## intermetallic PtCuAuIn (I-4m2)
r²SCAN results
unscreened intraband plasma energy: 7.26 eV
unscreened plasma energy (minimum over polarisation directions): 6.43 eV
quasi-static Q_LSPR (−ε_1/ε_2) at 633 nm: 0.49
percentage of solar radiation absorbed by an opaque slab: 32 %
T_vis of a 10 nm film: 35 %
bandwidth of hyperbolic dispersion: 0.00 eV

## FeNb4S8 (P63/mmc)
r²SCAN results
bulk modulus: 81 GPa

## K4YAc3O8 (R-3m)
r2SCAN shifted to the HSE06 gap results
n(E ⊥ c) at 589 nm: 1.89
refractive index along the c axis at 589 nm: 1.80

## Rh6ZnP4 (P-6m2)
r²SCAN results
V_zz at the Zn nucleus: 0.69 ×10²¹ V/m²
Zn quadrupolar asymmetry parameter η_Q: 0.00
magnitude of the Zn quadrupole coupling constant: 2.02 MHz
highest Zn NQR frequency: 0.607 MHz